MACE-MPA-0 (machine-learned potential) gives PdCo3Ge4 (space group C2/m) a bulk modulus K of 151 GPa.
LDA predicts that the Sn2Si3C4Ge(11-20) surface (space group P3m1) (film 3.4 angstroms in thickness) (remark: doubtful: it includes the strain energy of another functional's geometry) has a surface energy of 1.17 J m-2.
HSE06@PBE predicts that a sheet of 1T-HfSe2 (space group P-3m1) (1 layer) has an ionization potential (IP) of 5.91 eV.
HSE06@PBE predicts that GaAlSb2 (space group R3m) has a calculated min. direct gap of 0.891 eV.